Computed values

crystal & space group & case & functional & result \\
\hline
HgCd$_3$S$_3$Se & P3m1, no. 156 & - & Stillinger-Weber (force field) & bulk modulus K 61 GPa \\
LiAuTa$_2$O$_6$ & R3, no. 146 & - & SevenNet-0+D3(BJ) (machine-learned potential) & cell volume per atom 12 Å^3/atom \\
Hf$_2$ZrTiSe$_8$ & P-3m1, no. 164 & -2.4% equibiaxial strain in (0001) & r2SCAN+D3(BJ) & elastic strain energy 13.88 meV atom⁻¹; avg. in-plane stress (+ = tension) -3.772 GPa \\
TiZr$_2$N$_3$ & P-3m1, no. 164 & - & PBEsol & density of states within about 0.2 eV of the Fermi energy 0.340 states/eV per atom; ħω_p (directional average) 7.259 eV; basal-plane Drude plasma energy ħω_p 7.080 eV; ω$_p$ ∥ c 7.604 eV; direction-averaged resistivity scaling figure of merit (ρ$_{0λ}$) 7.466 10⁻¹⁶ Ω m²; in-plane ρλ product 7.592 10⁻¹⁶ Ω m² \\